Simulation summary

At the r2SCAN level, Ce3CdAlS7 (P63) shows a bulk modulus B0 of 47 GPa. At the r2SCAN level, VSiO3 (C2/c) shows a net magnetization of 0.00 μB per atom. According to r2SCAN, the MgSr3Si2O8 (0 0 1) surface (C2/c) has a γ_surf of 1.12 J m⁻². At the learned potential, on a structure that it relaxed and DFT didn't level, the TiZr2Ge6 (0 1 0) surface (Cmcm) (slab: large) shows an E_ads(H) from an ML potential on its own relaxed geometry without DFT relaxation of 0.11 eV, an OH adsorption energy from a machine learning potential (structure relaxed with that potential, not DFT) of -0.17 eV and an adsorption energy difference (H minus OH) from a machine-learning interatomic potential at its own optimized geometry without DFT reoptimization of 0.28 eV. At the r2SCAN level, NiCo (R-3m) shows an E_form of 0.02 eV/atom. According to r2SCAN, WTaCN (P3m1) has a net magnetization of 0.00 μB per atom. According to r2SCAN, Sc3CsTe4 (P-3m1) has an E_form of -1.40 eV/atom. At the r2SCAN level, GaIn4Mg3 (I4/mmm) shows an E_form of -0.08 eV/atom. According to r2SCAN, Hg2Os2Zr3 (I4/mmm) has a calculated bandgap of 0.00 eV. According to r2SCAN, harmonic, Ta2Sc5N8 (C2/m) has a r2SCAN-calculated lowest optical vibrational frequency at Γ (minus sign for imaginary modes) of 102 cm-1, a r2SCAN maximum zone-center phonon frequency without the nonanalytic correction of 697 cm-1, a lowest phonon frequency at cell-doubling wave vectors from r2SCAN (negative values denote imaginary modes) of 69 cm-1, a max. imag. phonon freq. (r2SCAN, listed as negative, 0 if none) of 0 cm-1, a highest r2SCAN phonon frequency of 697 cm-1 and a mode-averaged phonon frequency ω_avg from the r2SCAN meta-GGA of 383 cm-1. At the r2SCAN level, Li9In2N5 (P-1) shows an E_form of -0.39 eV/atom. At the r2SCAN, against HSE06's band edges level, Cu on Zn's site in ZnAlPS (Pmc21) shows a Cu acceptor level above the valence band maximum of 1.02 eV and a deepest defect level measured from the nearest band edge of 1.02 eV. According to PBEsol, La7PmBi7IO32 (P1) has a shear elastic modulus of 41 GPa and an elastic modulus of 109 GPa. According to r2SCAN, from the Fermi surface, orthorhombic Ni2Si has a ⟨ħω_p⟩ of 4.38 eV. In the lab, Ni2Si (Pnma) shows a plasma energy of 2.4 eV (optical). According to r2SCAN+rVV10, the Tl6SiCS7 (01-12) surface (R3) has a γ_surf of 0.24 J m⁻². At the r2SCAN level, Y5Co4Al3 (Pm) shows an E_form of -0.24 eV/atom. According to the study of a defect (r2SCAN, against HSE06's band edges), the point defect N_S in ordered Mg0.5Cd0.5S (I-42d) has a formation energy of the defect with the Fermi level at mid-gap, under growth conditions that favour it of 2.76 eV. At the r2SCAN level, the B3C17 (11-20) surface (R-3) shows a γ_surf of 2.55 J m⁻². According to r2SCAN, LiSc2S4H (Pm) has an average volume per atom of 19.7 Å³ per atom. According to r2SCAN, AgLaO2 (R-3m) has a shear elastic modulus of 23 GPa and an elastic modulus of 64 GPa. According to HSE06, ScAgSrTeO6 (Pc) has a calculated bandgap of 4.01 eV. At the r2SCAN level, CoNi3As8 (R-3) shows an E_form of -0.23 eV/atom. According to r2SCAN, the point defect V_O[0] in HfLi2O3 (C2/c) (O-rich) has a formation energy of 7.22 eV. According to r2SCAN, Au2CuTi3 (P4/nmm) (remark: with spin-orbit coupling) has a decomposition energy ΔEd (compound minus competing phases) of 45 meV atom⁻¹.